Simulation summary

Crystal & Space group & System & Functional & Result \\
\hline
SnSi3C4 & #215 & -1% biaxial strain in the (111) plane & DFT (PBE) & directional harmonic mean hole mass ⟨1/m_h*⟩⁻¹ 0.609 m_0; energy relative to the unstrained structure 3.709 meV per atom; average in-plane stress (tensile positive) -4.972 GPa \\
FeCoB2 & Pmn21 & +1.5% biaxial strain in the (010) plane & LAK & magnetic moment 0.7 μB per atom \\